DFT results

| compound | symmetry | functional | remark | alloy formation enthalpy from the I4/mmm parent compounds Bi2O2Se and Sc2O2Se [meV atom⁻¹] |
|---|---|---|---|---|
| ScBiO2Se | Cmcm, no. 63 | r²SCAN | doubtful: it includes the strain energy of another functional's geometry | 41.25 |